Formula	Theory	Remark	Reaction energy at infinite separation of the adsorbed species [eV]
the reaction Ru(CH3)(Cp)* → Ru(CH3)* + (Cp)* on Ru(0001)	RPBE//rev-vdW-DF2	this method puts whole depositions too far uphill	-0.60